Task: estimate the RPBE at r2SCAN's lattice result for a complex of gallium incorporated on the silicon sublattice and a hydrogen interstitial defect in zinc-blende Si0.5Ge0.5 (an ordered alloy, charge 0, Cs symmetry, local vibrational mode: the 3rd highest of 4 found about its light atoms, mostly of atoms other than the defect's H, in a phonon gap) (remark: its lab check passed, but had no case like this).
Answer: harmonic vibrational frequency (64-site supercell, single k-point) 297 1/cm

Task: estimate the r2SCAN result for a complex of boron incorporated on the silicon sublattice and antisite carbon on the silicon sublattice in 4H-SiC (space group P63mc) (4H polytype, charge +1, C1 symmetry, local vibrational mode: the 5th highest of 5 found about its light atoms, mostly of atoms other than the defect's C and B, in a phonon gap) (remark: its lab check passed, but had no case like this; the structure may be metastable in r2SCAN; the structure changed as it relaxed; further local modes may be missing).
Answer: harmonic wavenumber 676 1/cm and harmonic local-mode frequency with boron-10 substituted for the defect's boron-11 atom 678 1/cm

Task: estimate the RPBE at r2SCAN's lattice result for a complex of nitrogen incorporated on the oxygen sublattice and a hydrogen interstitial defect in monoclinic ZrO2 (space group P21/c) (charge +2, at a 3-fold site of O, C1 symmetry, local vibrational mode: the highest of 3, mainly a stretch of N-H).
Answer: harmonic wavenumber 3331 1/cm

Q: What does r2SCAN+rVV10 give for a gain peak (mostly the rock of CH3 bonded to N; the highest in wavenumber of 3 such) in the infrared difference spectrum (after less before, reacting groups only, field normal to the surface, 20 cm-1 line width) of the step Hf(NEtMe)4 → Hf(NEtMe)3* + NEtMe* on bare α-quartz SiO2(0001), closed by siloxane bridges (1.4 nm² cell) (remark: such values missed their lab check in r2SCAN+rVV10; the product may have lower forms)?
A: The harmonic wavenumber is 1230 1/cm.